Computed values

With r2SCAN molecular dynamics, we obtain for a struck O lattice atom in MgO (magnesium monoxide) in Fm-3m (single 42.8 eV recoil event, 6 Mg nearest neighbours, 184-atom supercell at 0 K, initial velocity ~3° from [211] and 33° from the vector to one of those neighbours, aimed to miss the Mg atom 1.8 Å ahead by 1.1 Å) a ΔE$_{pot}$ at 28.1 fs (relative to the pristine crystal) of 24.20 eV, a ΔE$_{pot}$ at 41.12 fs (relative to the pristine crystal) of 29.25 eV, a ΔE$_{pot}$ at 62.35 fs (relative to the pristine crystal) of 33.30 eV, a ΔE$_{pot}$ at 93.64 fs (relative to the pristine crystal) of 24.52 eV, a ΔE$_{pot}$ at 139.12 fs (relative to the pristine crystal) of 21.65 eV and a ΔE$_{pot}$ at 209.64 fs (relative to the pristine crystal) of 20.75 eV.

Calculations on the N–Ti complex ($\mathrm{N_{i}}$–$\mathrm{Ti_{Hf}}$) in monoclinic hafnium(IV) oxide in P2$_{1}$/c (spin state with total moment 1 μB for defect charge +2 and 0 μB for defect charge +1) with hybrid DFT (HSE06) (remark: a lower electronic state was found; such values missed their lab check) yield a photoluminescence linewidth at 0 K for recombination of a conduction-band electron with the defect in charge state +2 of 0.44 eV.

With PBE0-D3(BJ)//ωB97X-D3(BJ), we obtain for the gas-phase dissociation Ti(tBu)(OMe)3 → Ti(OMe)3 + tBu (remark: not checked against measurements) a bond cleavage energy at 0 K of 1.93 eV.

Calculations on an O atom (of a hydroxyl; neighbours Ga at 2.00 Å (which has 6 O), In at 2.14 Å (6 O); H at 0.979 Å; 0.98 Å from the defect) at interstitial H (charge +1; as a hydroxyl; nearest metals Ga at 2.5 Å, In at 2.5 Å, Ga at 2.7 Å, In at 2.7 Å and Ga at 3.0 Å) in a-In-Ga-O (cation ratio In:Ga = 3:1) with LAK with a full core hole on r2SCAN geometries (remark: such values missed their lab check; a learned potential made the glass; includes a lasting rearrangement of the glass) yield an E$_{onset}$(with defect) − E$_{onset}$(without defect) for the same atom's O K-edge absorption of 1.81 eV and a shift in the center of gravity of the O K-edge absorption relative to the same atom without the defect of 0.67 eV.

With DFT (r2SCAN), we obtain for α-Ga$_{2}$O$_{3}$ (R-3c) doped with Al on 6.25% of the Ga sites (2.6×10²¹ cm⁻³) (neutral dopants in a periodic supercell, undoped r2SCAN lattice parameters, without SOC) (remark: not checked against measurements) a valence-band shift ΔE$_{v}$ relative to the undoped crystal, aligned at the host cores of 0.016 eV, a VBM spectral weight of 98 %, a VBM weight on Al of 0.1 %, a change in CBM energy due to doping, with the host atom cores as reference of 0.083 eV, a fraction of spectral weight preserved at the conduction band edge of 99 % and an Al share of the CB edge of 1.4 %.

Calculations on an O atom (bonded to 1 In, 1 Ga and 2 Zn; 3.21 Å from the defect) at an O vacancy holding one H (charge +1; as H on metal; the missing O was bonded to 1 In, 1 Ga and 1 Zn; nearest metals Ga at 1.9 Å, Zn at 1.9 Å, In at 2.2 Å, Ga at 3.5 Å and Ga at 3.5 Å) in amorphous InGaZnO4 (cooled at 3 K/ps) with DFT (r2SCAN) (remark: not checked against measurements; a learned potential made the glass; without the cell's charged background, about 0.2 eV higher per unit of positive charge; with the core hole its sign may differ) yield an initial-state ΔBE(O 1s) vs. the O mean in the defect-free film of -0.13 eV and a defect-induced initial-state shift in the O 1s binding energy of the same atom of 0.14 eV.

With PBEsol ΔSCF on HSE06 geometries, we obtain for an O atom (bonded to 3 Al at 1.80 to 1.90 Å; 2.9 Å from the defect's centre; 4.5 Å into the amorphous Al2O3 from the interface) at an O vacancy (charge 0; 1.9 Å into the amorphous Al2O3 from the interface) in a stack of a-Al$_{2}$O$_{3}$/β-Ga$_{2}$O$_{3}$(-201) (remark: atoms' shifts narrowly missed their lab check; one small model of the interface; the glass has partly ordered) an O 1s core-level shift (CLS) referenced to the same atom in the defect-free cell of -0.22 eV, a contribution of initial-state effects to the oxygen 1s XPS shift compared with the same atom without the defect of 0.07 eV and a contribution of final-state screening to the oxygen 1s XPS shift compared with the same atom without the defect of -0.29 eV.

Calculations on the P–P complex ($\mathrm{P_{Te}}$–$\mathrm{P_{Te}}$) in zinc-blende cadmium(II) telluride (charge +2, C1 symmetry, local vibrational mode: the 3rd highest of 7 found about its light atoms, shared by the defect's P and P) with RPBE at r2SCAN's lattice yield an ω$_{harm}$ (64-site cell, 1 k-point) of 310 cm⁻¹.

With r2SCAN+rVV10 + harmonic transition-state theory on rescaled rev-vdW-DF2 geometries and vibrations, we obtain for outward diffusion of N at the Si-terminated C49-TiSi2(021) surface (axes a < c < b, 1.2 N atoms/nm², from its most stable site 2.37 to 4.73 Å deep to that up to 2.37 Å deep) (remark: not checked against measurements; the real surface would probably be partly covered by its own adatoms) a log10 of the rate coefficient in 1/s at 200 °C of 1.1, a log10 of the rate coefficient in 1/s at 300 °C of 3.2 and a log10 of the rate coefficient in 1/s at 400 °C of 4.6.

Calculations on an O atom (neighbours Ga at 1.91 Å (which has 4 O), In at 2.05 Å (5 O), In at 2.14 Å (5 O); 2.52 Å from the defect) at an O vacancy holding one H (charge -1; as H on metal; the missing O was bonded to 2 In, 1 Ga and 1 Zn; nearest metals Ga at 1.9 Å, Zn at 2.1 Å, In at 2.2 Å, In at 2.4 Å and In at 3.6 Å) in amorphous In-Ga-Zn-O (In:Ga:Zn = 3:2:1) with HSE06 ΔSCF on r2SCAN geometries (remark: not checked against measurements; a learned potential made the glass; it may ionize in a larger cell; metals trap two of the electrons, and in HSE06 such forms are almost never as stable as charge +1; without the cell's charged background, about 0.2 eV higher per unit of positive charge) yield a XPS chemical shift ΔE$_{b}$ of the O 1s level relative to its mean in the defect-free film of -0.80 eV.

With PBEsol on HSE06 geometries, we obtain for vanadium incorporated on the Si sublattice in β-trisilicon tetranitride in P6$_{3}$/m (charge 0, spin 1/2, about Cs symmetry, nucleus: Si with 4 N at 1.71 to 1.74 Å, 2.96 Å from the atom with the most spin, mean of 2 alike) (remark: the isotropic part lacks core polarization) a Si-29 contact hyperfine constant of -30.9 MHz and an anisotropic ²⁹Si hyperfine constant b (A∥ = a + 2b) of -1.95 MHz.

With transition-state theory on RPBE with r2SCAN+rVV10's prefactor, we obtain for an isolated Os adatom on W(110) (remark: the same calculation in r2SCAN+rVV10 missed its lab check on barriers) a k$_{hop}$ per path along the easiest direction (T = 25 °C) of 5.4e-05 s⁻¹, a k$_{hop}$ per path along the easiest direction (T = 100 °C) of 0.11 s⁻¹, a k$_{hop}$ per path along the easiest direction (T = 250 °C) of 590 s⁻¹ and a k$_{hop}$ per path along the easiest direction (T = 400 °C) of 71000 s⁻¹.

Calculations on the wet chemical oxidation of the Si-Si bond of SiH$_{2}$(OH)-SiH$_{3}$ (Si cluster model) with aqueous H$_{2}$SO$_{5}$ (stepwise oxidation by 1 molar preassociated etchant with 3 added explicit waters) with LC-ωPBE-D3(BJ)/SMD//B3LYP-D4 (remark: this method missed its lab check) yield a ΔG$_{RC}$ relative to isolated reactants (T = 25 °C) of 15.4 kJ mol⁻¹, an activation free energy ΔG‡ from the isolated reactants to TS1 at 25 °C (H transfer with formation of the Si-O bond) of 61.7 kJ mol⁻¹, a ΔG(INT) vs. separated reactants (adduct, 25 °C) of 46.4 kJ mol⁻¹, a Gibbs energy at 25 °C of the 2nd TS (forming bond Si–O, breaking bonds Si–Si and O–O, 2 hydrogen transfers) minus that of the separated reactants of 103.7 kJ mol⁻¹ and a product-complex free energy at 25 °C, referenced to the free reactants of -517.2 kJ mol⁻¹.

With DLPNO-CCSD(T)/CBS//B3LYP-D4 plus ωB97M-V/SMD solvation with no outer waters and a literature proton hydration energy, we obtain for [Hg(C$_{2}$O$_{4}$)(H$_{2}$O)$_{3}$] = [Hg(C$_{2}$O$_{4}$)(OH)(H$_{2}$O)]⁻ + H$_{2}$O + H⁺ in water (ligand, in any protonation state: oxalate) (remark: the same calculation in ωB97M-V/SMD missed its lab check; the method's mean absolute error on like measurements is 4.4 log units) a −log K$_{a}$ at 25 °C of 0.0.

With r2SCAN+rVV10//rev-vdW-DF2, we obtain for the reaction Ru(CH3)Cp(CO)2* → Ru(CH3)Cp(CO)* + CO* on Ru(0001) precovered with 1.9 (Cp) per nm² (lateral cell area: 1.59 nm²) (remark: the same calculation in rev-vdW-DF2 missed its lab check on clean surfaces' barriers) a forward activation barrier from the adsorbed reactant of 0.35 eV and an E$_{TS}$ − E(gas-phase reactant) of -3.02 eV.

Calculations on the band of the O-C stretch of CH3 bonded to O (mixed with the Si-O stretch of O bonded to C and Si; 2 modes per cell) at the reacting site after the step Si-H* + SiPh(OMe)3 → Si-SiPh(OMe)2* + MeOH on H-passivated Si(100)-2×1 surface made up of H–Si–Si–H dimers (A$_{cell}$ = 1.2 nm²) with DFT (PBEsol) (remark: the product may have lower forms) yield an average length of the stretching bonds of 1.419 Å.

Calculations on an intact Al–O bond close to the Al$_{2}$O$_{3}$/In$_{0.5}$Ga$_{0.5}$As(110) interface (1.8 Å into the amorphous Al2O3 from interface 1, the upper (110) face of In0.5Ga0.5As against Al2O3, total charge 0, reaction: Al-O + H2 → Al-H + H-O) with DFT (r2SCAN) (remark: one path at one site in one model; may include a change elsewhere in the stack; only H's modes are counted, with one too many at the saddle; not checked against measurements) yield a zero-point energy contribution to the forward reaction barrier for hydrogen (¹H) of 0.030 eV, a zero-point vibrational energy (ZPVE) correction to the forward barrier height, deuterium case of 0.021 eV, a zero-point shift of the backward barrier, protium of -0.062 eV, a zero-point energy correction to the reverse barrier for deuterium of -0.044 eV, a ΔZPE of reaction for H of 0.092 eV and a ΔE$_{ZPE}$ (reaction, D) of 0.065 eV.

With transition-state theory on rev-vdW-DF2//r2SCAN+rVV10, we obtain for the etch step (*Ge)(*GeH)2GeBr + HF(g) → (*Ge)(*GeH)GeBrF + *GeH2 (HF breaking the Ge-Ge chain bond) on Ge(110) with a single hydrogen atom chemisorbed on each first-layer germanium atom (1.36 nm² slab model) (remark: r2SCAN+rVV10 missed its lab check on barriers) a decadic logarithm of the barrier-crossing frequency per vacant site in s⁻¹ from the gas at 1 Torr and 25 °C of -29.3, a decadic logarithm of the barrier-crossing frequency per vacant site in s⁻¹ from the gas at 1 Torr and 250 °C of -15.4, a decadic logarithm of the barrier-crossing frequency per vacant site in s⁻¹ from the gas at 1 Torr and 600 °C of -7.8, a log10 of the rate constant in s⁻¹ for passage from the adsorbed state through the TS at 25 °C of -24.1 and a log10 of the rate constant in s⁻¹ for passage from the adsorbed state through the TS at 250 °C of -8.6.

With one-shot HSE06 on r2SCAN+rVV10 orbitals and geometries, we obtain for a free-standing (011) film of 8 cation layers cut from polar orthorhombic (Pca21) ZrO2 (polar axis c, with 2 × (F⁻ added on the positive face and O replaced by F on the negative face) per 38 Å² cell) (remark: not checked against measurements; the bare film is only metastable; it may have no barrier to the lower form; only metastable) an ionisation energy minus that of the adsorbate-free film (taken from the bulk valence band edge, mean of both sides) of -0.05 eV.

Calculations on a single W adatom on Cu(100) with Ta in a quarter of its top layer with r2SCAN+rVV10 (remark: not checked against measurements; a lower site may have been missed; the adatom is metastable, as it's lower once it enters or rearranges the surface; it may sink or react before it hops; the adatom is partly embedded, or the surface buckles under it; the added element's arrangement is assumed) yield an activation energy for adatom exchange with a surface atom of 0.152 eV.

Calculations on the reaction Ta-N + HCl → Ta-Cl + H-N of one molecule with one Ta-N bond in Ta$_{3}$N$_{5}$ in the amorphous state (at a 2.12 Å Ta–N bond taken as representative, attacked Ta coordinated to 6 N, leaving N to 4 Ta at angles of 88°, 99° and 171° to the bond, FS) with r2SCAN+rVV10 (remark: a learned potential made the glass; other bonds change too; the molecule splits at another bond first; the attacked bond doesn't fully break) yield a net Bader charge of the tantalum atom under attack of 2.56 e, a Bader charge q(N) of the leaving atom of -1.51 e, a net Bader charge on the reacting molecule's Cl of -0.63 e and a q$_{Bader}$(transferred H) of 0.39 e.

Calculations on an N atom (in C4H12NO3Si; bonded to 2 C and Si; accepting an H bond from O) of the adsorbed product of the step O-SiH2(NEt2)* + O3 → O-SiH(NEt2)(OOOH)* (earlier: SiH2(NEt2)2 binds at O-H and loses NEt2 as HNEt2) on α-cristobalite SiO2(101) with 4.9 single silanols per nm² (coverage 0.61 per nm²) with r2SCAN on r2SCAN+rVV10 geometries (remark: the product may have lower forms) yield a ground-state Bader charge of N of -1.54 e, a Bader charge of N with the core hole (hole charge included) of -1.33 e and an adsorbate's uptake of Bader electrons in response to core ionisation (overstates the charge transfer) of 0.13.

With r2SCAN+rVV10//rev-vdW-DF2, we obtain for SiH$_{2}$I$_{2}$(ads) → SiH$_{2}$I(ads) + I(ads) on Si-terminated NbSi$_{2}$(10-12), N(CH$_{3}$)$_{2}$-precovered at 3.9 nm⁻² (lateral cell area: 1.53 nm²) (remark: not checked against measurements; an adsorbed state may be short-lived; it may split as it lands; the layer rearranges into a higher form than its reference, and a lower one may exist) a ΔE of reaction with adsorbates at infinite separation of -1.13 eV.

Calculations on an unsupported (001) nanosheet of 10 cation layers taken from the Pbcn polymorph of SnO$_{2}$ (isostructural with α-PbO$_{2}$) (bare slab, Miller indices for a 4.7 × 5.7 × 5.2 Å cell) with r2SCAN+rVV10 (remark: this method missed its lab check) yield a cation layer 1–2 spacing change vs. bulk (layer 1 at surface, avg. of both sides) of 0.4 %, a cation layer 2–3 spacing change vs. bulk (layer 1 at surface, avg. of both sides) of 1.6 %, a cation layer 3–4 spacing change vs. bulk (layer 1 at surface, avg. of both sides) of -0.2 %, a cation layer 4–5 spacing change vs. bulk (layer 1 at surface, avg. of both sides) of 0.2 % and a cation layer 5–6 spacing change vs. bulk (layer 1 at surface, avg. of both sides) of 0.1 %.